DFT results

bare W(110), reaction Mo(cht)(CO)3 → C10H7MoO3* + H* (by C-H scission; Mo(cht)(CO)3 = tricarbonyl(cycloheptatriene)molybdenum) at a full inhibitor layer of trimethoxy(propyl)silane (bound by Si(nPr)(OMe)3 → SiC5H13O2* + CH2O* + ½ H2; 2.0 per nm²), 1.48 nm² cell
functional: rev-vdW-DF2//r2SCAN+rVV10
remark: not checked against measurements; an unconfirmed saddle; the inhibitors move aside, over an unknown barrier
energy of the transition state with respect to the separated reactants: 1.52 eV
activation barrier from the adsorbed state: 2.29 eV
transition-state destabilization by the inhibitor (positive if raised), inhibited minus uninhibited surface at their respective best sites: 6.77 eV

β-Si3N4(0001) surface terminated with 6.0 OH nm⁻² and 6.0 NH nm⁻², reaction O-[C4H12NSi]* + Hf(NMe2)4 → O-Hf(NMe2)3* + [C4H12NSi]NMe2 (Hf(NMe2)4 = tetrakis(dimethylamido)hafnium) at a full inhibitor layer of bis(dimethylamino)dimethylsilane (bound by SiMe2(NMe2)2 + H* → SiC4H12N* + C2H7N; 2.0 per nm²), 1.50 nm² surface unit cell
functional: rev-vdW-DF2//r2SCAN+rVV10
remark: not checked against measurements; from a constrained structure, not a true saddle; the slab has a lower form
energy of the transition state with respect to the separated reactants: 3.29 eV
activation barrier from the adsorbed state: 3.83 eV

pristine Ru(0001), reaction C4H9S* + H2 → BuSH + H* at a full inhibitor layer of butanethiol (bound by BuSH → C4H9S* + ½ H2; 5.7 per nm²), 1.57 nm² surface unit cell
functional: optB88-vdW//r2SCAN+rVV10
remark: r2SCAN+rVV10 missed its lab check on layers' densities and losses; a higher saddle may lie on the way; a lower path may exist; the saddle may be that of another motion
energy of the transition state with respect to the separated reactants: 0.76 eV
largest step barrier relative to a minimum on the path: 1.25 eV

amorphous SiO2 surface bearing 4.1 OH groups per nm², reaction O-H* + MoO2Cl2 → O-MoO2Cl* + HCl at a full inhibitor layer of trimethoxy(propyl)silane (bound by Si(nPr)(OMe)3 + H* → SiC5H13O2* + CH4O; 2.8 per nm²), 1.45 nm² surface unit cell
functional: rev-vdW-DF2//r2SCAN+rVV10
remark: not checked against measurements; one patch of a glass that a learned potential made; the slab has a lower form
energy of the transition state with respect to the separated reactants: 1.21 eV
activation barrier from the adsorbed state: 1.54 eV
energy of the adsorbed products relative to the separated reactants: 1.19 eV
reaction energy to the fully separated products, referenced to the separated reactants: 0.79 eV

amorphous HfO2 with 6.7 OH per nm², reaction [C2H3O2]* + Ru(tmm)(CO)3 → [C2H3O2]Ru(tmm)(CO)2* + CO (Ru(tmm)(CO)3 = tricarbonyl(trimethylenemethane)ruthenium) at a full inhibitor layer of acetic acid (bound by AcOH + OH* → C2H3O2* + H2O; 6.7 per nm²), 1.19 nm² cell
functional: ωB97M-V//r2SCAN+rVV10
remark: not checked against measurements; an unconfirmed saddle; one patch of a glass that a learned potential made
energy of the transition state with respect to the separated reactants: 1.19 eV
activation barrier from the adsorbed state: 1.89 eV

amorphous Al2O3 with 7.2 OH per nm², reaction O-[C4H12NSi]* + MoO2Cl2 → O-MoOCl2(O[C4H12NSi])* at a full inhibitor layer of bis(dimethylamino)dimethylsilane (bound by SiMe2(NMe2)2 + H* → SiC4H12N* + C2H7N; 1.8 per nm²), 1.11 nm² cell
functional: optB88-vdW//r2SCAN+rVV10
remark: not checked against measurements; one patch of a glass that a learned potential made; the slab has a lower form
energy of the transition state with respect to the separated reactants: 0.54 eV
activation barrier from the adsorbed state: 1.99 eV
energy of the adsorbed products relative to the separated reactants: -1.03 eV

pristine Mo(110), reaction [C5H14NSi]* + Mo(NtBu)2(NMe2)2 → NMe2* + [C5H14NSi]Mo(NtBu)2(NMe2)* (Mo(NtBu)2(NMe2)2 = bis(tert-butylimido)bis(dimethylamido)molybdenum) at a full inhibitor layer of (dimethylamino)trimethylsilane (bound by SiMe3(NMe2) → SiC5H14N* + ½ H2; 2.0 per nm²), 1.54 nm² surface unit cell
functional: rev-vdW-DF2//r2SCAN+rVV10
remark: not checked against measurements
energy of the transition state with respect to the separated reactants: 0.46 eV
activation barrier from the adsorbed state: 1.53 eV
energy of the adsorbed products relative to the separated reactants: -0.81 eV

pristine Cu(111), reaction HfCl4 → HfCl3* + Cl* at a full inhibitor layer of pyridine (bound by pyridine → C5H4N* + ½ H2; 4.7 per nm²), 1.48 nm² surface unit cell
functional: optB88-vdW//r2SCAN+rVV10
remark: not checked against measurements; the inhibitors move aside, over an unknown barrier
energy of the transition state with respect to the separated reactants: 0.66 eV
activation barrier from the adsorbed state: 1.15 eV
transition-state destabilization by the inhibitor (positive if raised), inhibited minus uninhibited surface at their respective best sites: 1.36 eV
energy of the adsorbed products relative to the separated reactants: 0.53 eV